Calculated properties

1. TiAu6Pb in #12: r2SCAN meta-GGA ΔEf -0.16 eV atom⁻¹
2. PbMn2S6 in #162: DFT (PBEsol) (remark: not the ground state) ΔEf -0.39 eV atom⁻¹
3. BaSrCu3O5 in #12, C2/m configuration, 80% heteroatomic pairs: SevenNet-l3i5 (machine-learned potential) ΔEf -1.44 eV atom⁻¹
4. Ti5Ir3 in #229: vdW-DF (remark: doubtful: it includes the strain energy of another functional's geometry) ΔEf -0.76 eV atom⁻¹
5. W2Si3 in #12: PET-OMAD-S (machine-learned potential) ΔEf 0.00 eV atom⁻¹
6. Co4IrNiAl6 in #99: HSE06 hybrid DFT (remark: doubtful: it includes the strain energy of another functional's geometry) ΔEf -0.66 eV atom⁻¹
7. Ti4Ru in #166: r2SCAN meta-GGA ΔEf -0.36 eV atom⁻¹
8. YAlSi2 in #164: DFT (PBEsol) ΔEf -0.50 eV atom⁻¹
9. LuFeZn4 in F-43m: DFT (PBEsol) ΔEf -0.14 eV atom⁻¹
10. Y2Os2CGe2 in C2/m: DFT (PBEsol) ΔEf -0.63 eV atom⁻¹
11. AgGaSe2 in Ama2: MS1 (remark: doubtful: it includes the strain energy of another functional's geometry) ΔEf -0.36 eV atom⁻¹; vs measured: AgGaSe2 (I-42d): formation enthalpy = -239.4 kJ/mol (298 K, EMF)
12. Mg2Zr4CN in #164: PET-OMAD-S (machine-learned potential) ΔEf -0.77 eV atom⁻¹
13. Cs2SnIClBr2 in Pm: r²SCAN+rVV10 ΔEf -1.57 eV atom⁻¹
14. Mg2Hg2S3Te in R3m: r2SCAN meta-GGA ΔEf -0.74 eV atom⁻¹
15. SnSiC2 in Pmm2: SevenNet-0 (machine-learned potential) (remark: doubtful: it includes the strain energy of another functional's geometry) ΔEf 0.63 eV atom⁻¹
16. ordered Ti0.25Zr0.75Co in #47: BEEF-vdW (remark: doubtful: it includes the strain energy of another functional's geometry) ΔEf -0.27 eV atom⁻¹